Within r2SCAN, Sc12AgAl3 (P4/mmm) is found to have a (ρλ)_max (worst transport axis) of 35.2 ×10⁻¹⁶ Ω m² and a transport spin polarization Pt of 5 %.

LiPt3B (P-62m) was studied in r2SCAN, where its (ρλ)_max (worst transport axis) equals 30.5 ×10⁻¹⁶ Ω m².

Within r2SCAN, SrRhPt2Ga4 (R-3m) is found to have a (ρλ)_max (worst transport axis) of 40.0 ×10⁻¹⁶ Ω m².

Within r2SCAN, Ca2Au5Ge3 (Ibam) is found to have a (ρλ)_max (worst transport axis) of 29.8 ×10⁻¹⁶ Ω m².